{"compound": "tetragonal LaRu2In2B", "space_group": "P4/mmm", "system": "neutral vacancy on the Ru sublattice, 24-site supercell", "method": "r2SCAN+D3(BJ)+SOC", "density of states within about 0.4 eV of the Fermi energy [states/eV per atom]": 0.466}
{"compound": "alpha-Co2Si", "system": "Fe replacing Si, dopant: Fe, 12.5%", "method": "optB86b-vdW", "density of states within about 0.4 eV of the Fermi energy [states/eV per atom]": 0.992, "spin polarisation of the electronic states near the Fermi level [%]": -3.46, "total magnetic moment per cell [μB]": 8.8, "highest spin magnetic moment among all atomic sites [μB]": 2.359}
{"compound": "tetragonal WRu2Ni", "space_group": "P4/mmm", "method": "PBEsol", "density of states within about 0.4 eV of the Fermi energy [states/eV per atom]": 0.709}
{"compound": "tetragonal Sc4TiAl3", "space_group": "P4/mmm", "system": "neutral vacancy on the Sc sublattice, 32-site supercell", "method": "MS-B86bl", "density of states within about 0.4 eV of the Fermi energy [states/eV per atom]": 0.635, "spin polarisation of the electronic states near the Fermi level [%]": 7.10, "total magnetic moment per cell [μB]": 12.15, "highest spin magnetic moment among all atomic sites [μB]": 1.609}
{"compound": "L12 Pt3Sn", "space_group": "Pm-3m", "method": "OFR2", "density of states within about 0.4 eV of the Fermi energy [states/eV per atom]": 0.341}
{"compound": "tetragonal Sc2VRh5B2", "space_group": "P4/mbm", "system": "Zr replacing vanadium, 1 out of 4", "method": "HSE06", "remark": "doubtful: the cell isn't fully relaxed", "density of states within about 0.4 eV of the Fermi energy [states/eV per atom]": 0.185, "spin polarisation of the electronic states near the Fermi level [%]": 4.26, "total magnetic moment per cell [μB]": 6.014, "highest spin magnetic moment among all atomic sites [μB]": 1.842}
{"compound": "monoclinic Ti6SiC2N2", "space_group": "C2/m", "method": "MS0", "density of states within about 0.4 eV of the Fermi energy [states/eV per atom]": 0.355}
{"compound": "monoclinic Sc4CNSe2", "space_group": "P2/m", "system": "neutral vacancy on the C sublattice, 32-site supercell", "method": "PBEsol", "density of states within about 0.4 eV of the Fermi energy [states/eV per atom]": 0.333}
{"compound": "trigonal ScPtZn", "space_group": "P31m", "method": "r2SCAN+D3(BJ)", "density of states within about 0.4 eV of the Fermi energy [states/eV per atom]": 0.637}
{"compound": "Mg6RhPt", "space_group": "C2/m", "method": "WC", "density of states within about 0.4 eV of the Fermi energy [states/eV per atom]": 0.348}
{"compound": "monoclinic Pt12SiGe3", "space_group": "Cm", "method": "MS-PBEl", "density of states within about 0.4 eV of the Fermi energy [states/eV per atom]": 0.360}
{"compound": "SrNiCuGa", "space_group": "R3m", "method": "MS-B86bl", "density of states within about 0.4 eV of the Fermi energy [states/eV per atom]": 0.524}